DFT results

* Sc2HfPd3Ge3 (space group #38), Ge_Sc^×, periodic cell with 36 atoms: DFT (PBEsol) density of states within about 0.4 eV of the Fermi level 0.509 states/eV per atom
* MgTl2SiTe4 (space group I-42m): DFT (PBEsol) hole mass (harmonic mean over directions) 0.371 m_e, shear modulus (Hill average) 12.75 GPa, Young's modulus (Hill average) 33.03 GPa, elastic constant C11 38.46 GPa, elastic constant C12 18.82 GPa, elastic constant C13 17.93 GPa
* La2Rh2In (100) (space group #127), 3.8 Å thick: HSE06 hybrid DFT density of states within about 0.2 eV of the Fermi level 0.598 states/eV per atom
* In2PAs (100) (space group #29), 7.3 Å thick: HSE06 hybrid DFT theoretical band gap 1.93 eV
* GaInAs2 (110) (space group #26), 3.6 Å thick: r2SCAN meta-GGA ionization potential 5.41 eV
* CrRh3, (100) surface slab, around 8 angstroms thick, outermost chromium swapped out for platinum: DFT (PBEsol) density of states within about 0.2 eV of the Fermi level 1.340 states/eV per atom
* LuSc3C3 (space group #9): HSE06 hybrid DFT mean distance from Sc to its 3 nearest neighbours 2.254 Å, mean distance from Lu to its 3 nearest neighbours 2.342 Å
* Cu3AsSe4 (space group I-42m), S substituting for Se, 1 in 16: BEEF-vdW (remark: doubtful: it includes the strain energy of another functional's geometry) substitution energy -0.17 eV